Computed values

Crystal & System & Functional & Remark & log10 of the desorption rate constant in s⁻¹ at 200 °C & log10 of the desorption rate constant in s⁻¹ at 300 °C & log10 of the desorption rate constant in s⁻¹ at 400 °C \\
\hline
surface species SiH₃N(C(CH₃)(NCH₃))(CH₃) on mixed-terminated (Co/Si) CoSi₂(110) & - & detailed balance with unit sticking on rev-vdW-DF2 & this method missed its lab check on binding energies; some starts fell apart, so it may be short-lived & 9.7 & 11.4 & 12.6 \\
Al(C2H5)2(acac) adsorbed on Al/Cu-terminated θ-CuAl2(101) & acac: acetylacetonate & detailed balance with unit sticking on optB88-vdW//rev-vdW-DF2 & the same calculation in rev-vdW-DF2 missed its lab check on binding energies & 5.9 & 8.4 & 10.1 \\